At the RPBE on r2SCAN geometries level, vacancy-mediated Mn diffusion in CHf (Fm-3m) (on Hf's site, paired with a vacancy of Hf) (remark: not checked against measurements) shows a binding energy of the solute–vacancy pair (positive values mean binding) of 1.02 eV. According to DFT (r2SCAN), the 102 O atoms in amorphous 3:2:1 indium-gallium-zinc oxide (defect-free, quenched sample 6) (remark: not checked against measurements; a learned potential made the glass) has an initial-state contribution to the oxygen 1s binding-energy shift, averaged over the 3 atoms bonded to 3 Ga and referenced to the average of all oxygen atoms of 0.60 eV, a mean O 1s core-level binding-energy shift in the initial-state approximation for the 19 sites coordinated by 2 In and 1 Ga, referenced to the mean of all O sites of -0.05 eV, a mean O 1s core-level binding-energy shift in the initial-state approximation for the 5 sites coordinated by 2 In and 2 Ga, referenced to the mean of all O sites of 0.29 eV, an initial-state ⟨ΔE_B⟩ for O 1s (6 sites coordinated by 2 In, 1 Ga and 1 Zn, relative to ⟨E_B⟩ of all O sites) of 0.14 eV, an initial-state contribution to the oxygen 1s binding-energy shift, averaged over the 7 atoms bonded to 3 In and referenced to the average of all oxygen atoms of -0.37 eV and a mean O 1s core-level binding-energy shift in the initial-state approximation for the 7 sites coordinated by 3 In and 1 Ga, referenced to the mean of all O sites of 0.18 eV.